Computed values

We ran DFT-r2SCAN on Ga4GeS7(0 1 0) in Pc (GaS-terminated, with Ge beneath, from the bulk band edges) and found that its ionization potential (IP) is 6.25 eV.

We ran r2SCAN+U on dittmarite-type KNiPO4·H2O(1 1 0) (H-terminated, with O and O beneath) and found that its outward relaxation of surface H atoms relative to the slab center is -0.27 Å.

We ran DFT-r2SCAN on the (10-10) surface of TaNiP8 in P-31c (ending in TaP4 over 2 P) and found that its outward relaxation of surface Ta atoms relative to the slab center is -0.24 Å.

When C14 Laves phase TaCo2(0001) (terminated by 3 Co, with Ta beneath) is calculated with DFT-r2SCAN, the WF is 4.88 eV.